rev-vdW-DF2 predicts that the splitting of CH3C(O)CHCCH2* into CH3C(CH)O* and CH2C* on the NiSi2(111) surface with silicon as the outermost layer has a transition-state C–C bond length for the bond being broken of 2.31 Å, a modulus of the imaginary harmonic frequency of the transition structure on a rigid slab of 254 cm^-1, a net adsorbate charge at the transition state from Bader analysis of -2.60 e and a zero-point energy correction to the forward activation energy of -0.07 eV. rev-vdW-DF2 gives the dissociation step Ru(CO)2(ad) → Ru(CO)(ad) + CO(ad) on Ru(0001) precovered with 7.9 × 10¹⁴ CO/cm² (1.02 nm² surface supercell) (remark: the barrier may be too high, as the path starts above the reactants' lowest state) a length of the breaking Ru-C bond in the transition state of 3.26 Å, a modulus of the imaginary harmonic frequency of the transition structure on a rigid slab of 132 cm^-1, a net adsorbate charge at the transition state from Bader analysis of -0.18 e and a zero-point energy correction to the forward activation energy of -0.04 eV. rev-vdW-DF2 predicts that the loss of one H atom from adsorbed CH3CH to the Al/Ir-terminated IrAl(110) surface, leaving CH3C* and H* has a length of the breaking C-H bond in the transition state of 1.40 Å, a modulus of the imaginary harmonic frequency of the transition structure on a rigid slab of 200 cm^-1, a net adsorbate charge at the transition state from Bader analysis of -0.77 e and a zero-point energy correction to the forward activation energy of -0.12 eV. LAK on r2SCAN geometries predicts that an O atom (bonded to 3 Ga at 1.85 to 1.95 Å) in amorphous In-Ga-Zn-O (In:Ga:Zn = 2:3:1) (quenched sample no. 1, free of defects) (remark: such values missed their lab check; a learned potential made the glass) has an oxygen-17 quadrupolar coupling C_Q of 5.40 MHz. ωB97M-V//ωB97X-D3(BJ) gives the unimolecular decomposition IF3⁻ → F + IF2⁻ in vacuum (remark: not checked against measurements) a fragmentation energy at 0 K of 1.63 eV. B2GP-PLYP-D3(BJ)//ωB97X-D3(BJ) gives the gas-phase dissociative electron attachment e⁻ + HOCO → CO + OH⁻ (parent molecule: hydroxyformyl radical) (remark: not checked against measurements) a thermochemical threshold at 0 K of -0.67 eV. HSE06 predicts that Si on C's site near the interface of SiO2 on the polar faces of 4H-SiC (0.4 Å into the 4H-SiC from interface 2, the C face, (000-1), of 4H-SiC against SiO2, at a site bonded to 4 Si) (remark: one site in one model) has a net spin moment, q = +2 of 0.00 μB, a d(Si–O), shortest bond of the Si atom, q = +2 of 1.652 Å and an IAO charge of the Si atom, charge state +2 of 0.86 e. r2SCAN+rVV10 gives a surface Al atom (bonded to 3 O, and to O of the adsorbate; 0.3 Å above the adsorbate-free surface's top heavy atom) beside intact adsorbed H2O on clean α-Al2O3(0001) (0.73 nm⁻² coverage) a d_min(Al–O) of 1.70 Å, a longest Al-O bond distance of 1.72 Å and a surface–adsorbate Al–O bond length of 1.93 Å. G0W0 from r2SCAN + r2SCAN relaxation energies predicts that the point defect N_O in zincite (zinc oxide) (remark: the host's gap may be too narrow; not converged with the cell's size; not checked against measurements) has a (1-/0) level relative to the valence band maximum of 1.58 eV. In experiments on ZnO (P63mc), the defect level above the valence band is 1.6 eV (for N, deep acceptor, (0/-1) transition, N on O site, photo-EPR). r2SCAN gives the point defect Sb_In in InAl7N8 in Cm (ordered alloy) an unpaired electron number in the q = +2 state of 0.0, an unpaired electron number in the q = +1 state of 1, an unpaired electron number in the q = 0 state of 0.0 and a Sb site-projected magnetic moment inside the PAW augmentation sphere, defect charge +1 of 0.14 μB. ωB97M-V//PBE0-D3(BJ) gives the gas-phase reaction GaCl2(NEtMe) → GaCl2(NHMe) + C2H4 (remark: not checked against measurements) a HTS − H_reactants at 298 K, single step of 311.6 kJ/mol, a single-step barrier height in Gibbs free energy at 298 K and 1 bar of 313 kJ/mol, a single-step barrier height in Gibbs free energy at 500 K and 1 bar of 313 kJ/mol and a single-step barrier height in Gibbs free energy at 700 K and 1 bar of 314 kJ/mol. r2SCAN gives cleavage through a sheet of In on Si sites in the (111) plane of silicon (Si) in Fd-3m (In areal density 1.95 nm⁻², i.e. 1 per 4 in-plane primitive cells, uncharged cell, interlayer spacing 2.36 Å at the cut) (remark: on a k-mesh that may miss the band edges) a calculated energy gap Eg with the separation across the cleavage plane rigidly increased by 2.2 Å of 0.00 eV. ωB97M-V without VV10//ωB97X-D3(BJ) predicts that gaseous ZnEtF (name: ethylfluorozinc) has a molecular dipole moment of 3.01 D. scalar-relativistic r2SCAN predicts that the isolated neutral He–Ge diatomic system (lowest-energy spin-unrestricted solution found) has an expectation value of the total spin-squared operator S² at r = 0.07 Å of 2.01, an expectation value of the total spin-squared operator S² at r = 0.1 Å of 2.01, an expectation value of the total spin-squared operator S² at r = 0.125 Å of 2.01, an expectation value of the total spin-squared operator S² at r = 0.15 Å of 2.01, an expectation value of the total spin-squared operator S² at r = 0.2 Å of 2.01 and an expectation value of the total spin-squared operator S² at r = 0.25 Å of 2.01. r2SCAN+rVV10 gives a freestanding (01-12)-oriented α-Ga2O3 (corundum structure, R-3c) film 3 cation layers thick (bare slab, Miller indices for a 5.0 × 5.0 × 13.4 Å cell) (remark: not checked against measurements) an average bond length d_avg of O coordinated to 2 metal atoms at the surface with higher E_vac of 1.80 Å, a mean QTAIM charge of O coordinated by 2 cations at the surface with the higher vacuum level of -1.16 e, an average bond length d_avg of O coordinated to 3 metal atoms at the surface with higher E_vac of 1.91 Å and a mean QTAIM charge of O coordinated by 3 cations at the surface with the higher vacuum level of -1.26 e. HSE06 on r2SCAN+rVV10 geometries gives Sc_Ga–V_N pair at the 180° (21-30) DW in wurtzite-phase GaN (IDB* domain wall, kink-to-kink distance 2½ cells, step carried by the kinks already present, charge +1, two-site defect at (0.333, 0.667, 0) and (0.333, 0.667, -0.5) of the nonpolar parent unit cell, planar defect density of 1 per 87 Å² of wall) (remark: not checked against measurements; uncorrected for its images' field, which can attract the wall) an Eb (wall step through the defect, easier direction) of 0.568 eV, an Ea for the wall step through the defect, harder direction of 0.583 eV, an overall DW propagation barrier across the defect site (easier direction) of 1.561 eV and an overall DW propagation barrier across the defect site (harder direction) of 1.573 eV.